DFT results

H/NiSi(111) (Ni/Si termination, I precoverage 6.0 nm⁻²), surface cell area 1.16 nm² | rev-vdW-DF2 | nearest surface Si distance from adsorbate H 1.49 Å